Within DFT-PBEsol, hexagonal Ba3SrTa2O9 (No. 194) ((10-10) biaxial strain, ε∥ = -2.4%, ε⊥ = 0) is found to have a theoretical minimum direct band gap of 3.862 eV.
trigonal ordered WS1.25Se0.75 (No. 156) (-1% isotropic strain within the (0001) plane) was studied in r²SCAN+rVV10, where its theoretical minimum direct band gap equals 1.236 eV.
CuAu-ordered Ga0.5Al0.5N was studied in GW (G0W0 from PBE), where its theoretical minimum direct band gap equals 4.074 eV.
bütschliite K2CaC2O6 (-1.5% isotropic strain within the (0001) plane) was studied in PBE+D4, where its theoretical minimum direct band gap equals 4.441 eV.
A freestanding sheet of PbSe (both in-plane lattice constants changed by +1.2%) was studied in HSEsol, where its theoretical minimum direct band gap equals 1.838 eV.
tetragonal LiCdPO4 (No. 82) (+1.6% isotropic strain within the (110) plane) was studied in GW (G0W0 from PBE), where its theoretical minimum direct band gap equals 6.016 eV.
Within DFT (LDA), rhombohedral YAlO3 (No. 155) (+2% isotropic strain within the (0001) plane) is found to have a theoretical minimum direct band gap of 3.683 eV.
tetragonal SrCa2F6 (No. 139) was studied in GW (G0W0 from PBEsol), where its theoretical minimum direct band gap equals 10.54 eV.